Computed values

Calculations on VRu8 in I4/mmm with r²SCAN+D3(BJ) yield a calculated energy band gap of 0.00 eV.

Calculations on InSnSe in R-3m (on the lattice of InSnTe) with r²SCAN+D3(BJ) yield a calculated energy band gap of 0.00 eV.

With DFT-HSE06, we obtain for Fe6TiGe4Si2 in P6/mmm a calculated energy band gap of 0.00 eV.

Calculations on Ti12CO3N2 in Cmm2 with HSE03 yield a calculated energy band gap of 0.00 eV.

Calculations on ZrNbCu2Sn4 in Cm (at 16 GPa) with vdW-DF-C09 yield a calculated energy band gap of 0.00 eV.

With MS-PBEl, we obtain for Cu7S5SeTe in R3m a calculated energy band gap of 0.00 eV.

Calculations on Bi3La4Te in P2/c ((100) biaxial strain, ε = +1%) with DFT-PBEsol yield a calculated energy band gap of 0.00 eV.

Calculations on Cu3MoTi3 in R3m (at 4.5 GPa) with DFT-r2SCAN yield a calculated energy band gap of 0.00 eV.

With DFT-HSE06, we obtain for Al4Co8Nb3Hf in Pm-3m a calculated energy band gap of 0.00 eV.

Calculations on Cd3MgTe4 in Pc with vdW-DF-C09 yield a calculated energy band gap of 1.04 eV.

Calculations on GeClI in Pnma (constrained to the SnClI lattice) with DFT (LDA) yield a calculated energy band gap of 2.03 eV.

Calculations on Pt2Co3Rh in Pmm2 with DFT-r2SCAN yield a calculated energy band gap of 0.00 eV.

With PBE0, we obtain for NiLa4O8 in Cmmm a calculated energy band gap of 2.81 eV.

With HSE06+D3(BJ), we obtain for O in I4/mmm (at 2 GPa) a calculated energy band gap of 0.00 eV.

Calculations on Li2GeSe3 in Cc with DFT-HSE06 yield a calculated energy band gap of 2.67 eV.

Calculations on HfSeTe in Immm (at 4.5 GPa) with rVV10 yield a calculated energy band gap of 0.00 eV.

With DFT-HSE06, we obtain for 2H-strontium nickelate (uniaxial ε_[1-100] = +3%, ε⊥ = 0) a calculated energy band gap of 3.13 eV.

Calculations on Sn2SSe3 in Cm (50% unlike-species pairs, Cm ordering) with r²SCAN+D3(BJ)-ATM yield a calculated energy band gap of 1.85 eV.

Calculations on SrSiCl6 in Fm-3m with DFT-PBEsol yield a calculated energy band gap of 2.65 eV.

Calculations on Ge4SeTe3 in Pm with DFT-HSE06 yield a calculated energy band gap of 0.63 eV.

Calculations on Cr3S4 in R-3 with DFT (LDA) yield a calculated energy band gap of 0.00 eV.

With DFT-r2SCAN, we obtain for Sc4Bi2PSe in P4/mmm a calculated energy band gap of 0.00 eV.

In the lab, TaSe2 (phase not stated) shows a band gap of 0 eV (a metal, no gap). With SCAN, we obtain for 4Hb-tantalum diselenide a calculated energy band gap of 0.00 eV.

With DFT-r2SCAN, we obtain for Ag3Ti in I4/mmm a calculated energy band gap of 0.00 eV.

With r²SCAN+SOC, we obtain for Np2Te5 in P42/nmc (+1.5% uniaxial strain along [110]) a calculated energy band gap of 0.00 eV.

Calculations on Hf4TeSe3 in C2 with DFT-HSE06 yield a calculated energy band gap of 0.00 eV.

Calculations on Cu10AlIn in P-62m (-1% biaxial strain in the (0001) plane) with rMS-RPBEl yield a calculated energy band gap of 0.00 eV.

With GW (G₀W₀@r²SCAN), we obtain for HfGeSi2O8 in Pm a calculated energy band gap of 4.27 eV.

With DFT-HSE06, we obtain for AlFeNaH6 in P312 a calculated energy band gap of 3.53 eV.

Calculations on W2MoSe4Te2 in P3m1 (+1.5% biaxial strain in the (0001) plane, other dimensions held) with HSE06+D3 yield a calculated energy band gap of 1.15 eV.

With DFT-HSE06, we obtain for L21 AlFeCo2 a calculated energy band gap of 0.00 eV.

With DFT-HSE06, we obtain for Cu6SrF8 in R-3 a calculated energy band gap of 1.90 eV.